DFT results

Calculations on orthorhombic Rb2NaAlBi2 (space group Ibam) with r²SCAN+rVV10, an upper bound yield a potential well depth ΔE of the polar state of 0.0 meV per atom and a polarisation reversal barrier of 0.0 meV per atom. With vdW-DF-cx, we obtain for monoclinic Ge5Te4I2 (space group Cm) a potential well depth ΔE of the polar state of 2.1 meV per atom and a polarisation reversal barrier of 2.1 meV per atom. With r²SCAN, an upper bound, we obtain for Ge3F8 (space group C2/m) a potential well depth ΔE of the polar state of 0.0 meV per atom and a polarisation reversal barrier of 0.0 meV per atom. Calculations on NbBr5 (space group P-1) with r²SCAN+rVV10 yield a potential well depth ΔE of the polar state of 0.0 meV per atom and a polarisation reversal barrier of 0.0 meV per atom. With r²SCAN+rVV10, we obtain for tetragonal WSF4 (space group I4mm) a potential well depth ΔE of the polar state of 152.2 meV per atom and a polarisation reversal barrier of 152.2 meV per atom. With r2SCAN, we obtain for K2PbSnO3 (space group P21) a potential well depth ΔE of the polar state of 9.7 meV per atom and a polarisation reversal barrier of 9.7 meV per atom. Calculations on orthorhombic NaMgBi (space group Cmc21) with r²SCAN+rVV10, an upper bound yield a potential well depth ΔE of the polar state of -1.3 meV per atom. With r2SCAN, we obtain for AgZnScSe3 (space group R3m) a potential well depth ΔE of the polar state of 0.8 meV per atom and a polarisation reversal barrier of 12.3 meV per atom. Calculations on orthorhombic CaCl2 (space group Pbcn) with r²SCAN+rVV10, an upper bound yield a potential well depth ΔE of the polar state of 0.0 meV per atom and a polarisation reversal barrier of 0.0 meV per atom. With r²SCAN+rVV10, we obtain for K2TiTe2Se (space group Cmc21) a potential well depth ΔE of the polar state of 11.2 meV per atom and a polarisation reversal barrier of 11.2 meV per atom. With r²SCAN+rVV10, an upper bound, we obtain for monoclinic LaAs2 (space group Cc) a potential well depth ΔE of the polar state of 64.5 meV per atom and a polarisation reversal barrier of 64.5 meV per atom. Calculations on monoclinic SrCa2C3S (space group P21) with BEEF-vdW, an upper bound yield a potential well depth ΔE of the polar state of 3.6 meV per atom and a polarisation reversal barrier of 3.6 meV per atom. Calculations on tetragonal zircon BiVO4 (space group I41/amd) with r2SCAN yield a potential well depth ΔE of the polar state of 0.0 meV per atom and a polarisation reversal barrier of 0.0 meV per atom. Calculations on tetragonal TlNbO3 (space group P4mm) with vdW-DF-cx yield a potential well depth ΔE of the polar state of 14.9 meV per atom. Calculations on cubic Tl3FeF6 (space group Fm-3m) with r²SCAN+U yield a potential well depth ΔE of the polar state of 0.0 meV per atom and a polarisation reversal barrier of 0.0 meV per atom. Calculations on orthorhombic K2ZrTe3 (space group Cmc21) with r²SCAN+rVV10 yield a potential well depth ΔE of the polar state of 3.8 meV per atom and a polarisation reversal barrier of 3.8 meV per atom. Calculations on hexagonal NaBaBi (space group P-62m) with r²SCAN+rVV10, an upper bound yield a potential well depth ΔE of the polar state of 0.0 meV per atom and a polarisation reversal barrier of 0.0 meV per atom. Calculations on K2NbOBr5 (space group Imm2) with optB86b-vdW yield a potential well depth ΔE of the polar state of 12.5 meV per atom and a polarisation reversal barrier of 12.5 meV per atom. With r²SCAN, an upper bound, we obtain for monoclinic SrTa2V2O11 (space group Cm) a potential well depth ΔE of the polar state of 6.1 meV per atom and a polarisation reversal barrier of 6.1 meV per atom. With rev-vdW-DF2, we obtain for ice VIII (H2O) (space group I41/amd) a potential well depth ΔE of the polar state of 0.0 meV per atom and a polarisation reversal barrier of 0.0 meV per atom. Calculations on monoclinic NaAcGeS4 (space group P21) with r2SCAN yield a potential well depth ΔE of the polar state of 5.6 meV per atom. Calculations on rhombohedral Al4C3 with r²SCAN, an upper bound yield a potential well depth ΔE of the polar state of 0.0 meV per atom and a polarisation reversal barrier of 0.0 meV per atom.